formula	system	theory	remark	stable charge state q at E<sub>F</sub> = E<sub>V</sub> (amorphous Al<sub>2</sub>O<sub>3</sub>) [e]	stable charge state with the Fermi level at the conduction band minimum of a-Al<sub>2</sub>O<sub>3</sub> [e]
O vacancy decorated with NH near the interface of amorphous Al<sub>2</sub>O<sub>3</sub> on amorphous SiO<sub>2</sub>	1.2 Å into the a-Al<sub>2</sub>O<sub>3</sub> from interface 1	HSE06	one site in one model; shallow levels aren't counted; the passivant doesn't stay bonded at the defect; the defect moves or rebonds away from this site; a more oxidized form may be more stable; a charge that is stable in HSE06 wasn't tried in r2SCAN	6	0.00